{"formula": "Ca1 Ge1 S4 Sr1", "sg": "No. 11", "xc": "DFT (r2SCAN)", "formation enthalpy [eV/atom]": -1.6}
{"formula": "Al1 Cu1 La1 Zn2", "sg": "No. 44", "xc": "DFT (r2SCAN)", "average Bader volume of La [Å³]": 22.5, "average Bader volume of Cu [Å³]": 20.4, "average Bader volume of Zn [Å³]": 19.1, "average Bader volume of Al [Å³]": 14.1}
{"formula": "Ta6FeIn", "sg": "Pm-3", "xc": "DFT (r2SCAN)", "In 5p orbital occupancy per atom": 2.5, "indium 5p band centre (filled states only, Fermi level at zero) [eV]": -3.36}
{"formula": "Al4 Au3 Sr1", "sg": "No. 123", "xc": "DFT (r2SCAN)", "DOS at the Fermi level (SOC included) [per eV per atom]": 0.35}
{"formula": "C16H20Br6N6O2Re", "sg": "P-1", "xc": "r2SCAN+rVV10", "m(Re) [μB]": 1.97}
{"formula": "Ba2 Ir3 Pd1 Sb4", "sg": "No. 115", "xc": "DFT (r2SCAN)", "ε″ (interband, 0.5 eV)": 52, "ε″ (interband, 0.75 eV)": 50, "ε″ (interband, 1 eV)": 32, "ε″ (interband, 1.25 eV)": 24, "ε″ (interband, 1.5 eV)": 16, "ε″ (interband, 2 eV)": 8.2}
{"formula": "Ca3 Mg1 Zn8", "sg": "No. 160", "xc": "DFT (r2SCAN)", "mean atomic volume [Å^3/atom]": 19}
{"formula": "Al1 Pd6 V1", "sg": "No. 123", "xc": "DFT (r2SCAN)", "average QTAIM charge of V [e]": 1.30, "average QTAIM charge of Pd [e]": -0.50, "average QTAIM charge of Al [e]": 1.69}
{"formula": "In2BiTe", "sg": "Cmcm", "xc": "r2SCAN+rVV10", "average Bader volume of In [Å³]": 25.7, "average Bader volume of Bi [Å³]": 36.5, "average Bader volume of Te [Å³]": 42.3}
{"formula": "Ga1 Ir1 Mn1", "sg": "No. 189", "xc": "DFT (r2SCAN)", "g(EF) [per eV per atom]": 0.40}
{"formula": "Hf3NbC4", "sg": "R-3m", "xc": "DFT (r2SCAN)", "reflectance dip wavelength [nm]": 750, "reflectivity at the dip wavelength [%]": 37}
{"formula": "Co4 Ir3 Rh1", "sg": "No. 12", "xc": "r2SCAN with spin–orbit coupling", "magnetic anisotropy constant K [MJ/m³]": 4.64, "anisotropy energy E_ani [meV per magnetic atom]": 0.73}
{"formula": "Ag1 As1 O6 Se1", "sg": "No. 149", "xc": "DFT (r2SCAN)", "mh* (ab plane) [m_e]": 1.9, "hole eff. mass (c direction) [m_e]": 1.1}
{"formula": "Cd1 K2 O7 P2", "sg": "No. 15", "xc": "r2SCAN shifted to the HSE06 gap", "index of refraction at 589 nm for light polarized 7° from the c-axis": 1.62, "n(589 nm) nearly ⊥ bc": 1.63, "real part of the refractive index for E ∥ b at 589 nm": 1.64}
{"formula": "Cs2YPaS4", "sg": "P2/m", "xc": "r2SCAN+rVV10", "N_4d(EF) of Y in states/(eV·Y atom)": 0.34, "N_6d(EF) of Pa in states/(eV·Pa atom)": 0.83, "N_5f(EF) of Pa in states/(eV·Pa atom)": 2.44, "N_3p(EF) of S in states/(eV·S atom)": 0.042}
{"formula": "Yb", "sg": "No. 194", "xc": "DFT (r2SCAN)", "450 nm reflectance [%]": 61, "550 nm reflectance [%]": 59, "633 nm reflectance [%]": 56, "650 nm reflectance [%]": 56}
{"formula": "La3 Ni4 Zn2", "sg": "No. 12", "xc": "DFT (r2SCAN)", "ε″ (interband, 3 eV)": 14, "ε″ (interband, 5 eV)": 5.1}
{"formula": "Cd1 Cs2 F5", "sg": "No. 123", "xc": "DFT (r2SCAN)", "ρλ product along the least favorable axis [×10⁻¹⁶ Ω m²]": 184, "spin polarization P of the electric current [%]": -100}
{"formula": "As4 Co4 Hf2 Zr1", "sg": "No. 6", "xc": "DFT (r2SCAN)", "g(EF) [per eV per atom]": 0.33}
{"formula": "Co1 Mn2 O4", "sg": "No. 1", "experiment": "Co1 Mn2 O4 (spinel): saturation moment per atom = 0.014 μB (4 K)", "xc": "r2SCAN+U", "magnetic moment per atom [μ_B/atom]": 0.0}
{"formula": "rhombohedral C60 polymer (C)", "experiment": "C (diamond, Fd-3m): bulk modulus = 443 GPa", "xc": "r2SCAN+rVV10", "bulk modulus [GPa]": 56}
{"formula": "Mo1 Sb1", "sg": "No. 129", "xc": "r2SCAN+rVV10", "average interband contribution to Im(ε) in the 800–2500 nm range": 14}
{"formula": "Cl8 Ga2 Ge1", "sg": "No. 12", "xc": "r2SCAN+rVV10", "energy spacing of the two uppermost valence bands [eV]": 0.77}
{"formula": "Ba1 Mg2 O7 Zr2", "sg": "No. 139", "xc": "DFT (r2SCAN)", "energy above the ground-state hull [meV atom⁻¹]": 68, "cohesive energy [eV/atom]": 6.42, "density ρ [g/cm^3]": 5.17}